Computed values

* CdNbCl4 in C2/m: HISS+SOC mean density of states in a window of roughly ±0.2 eV centred on EF 0.189 states/eV per atom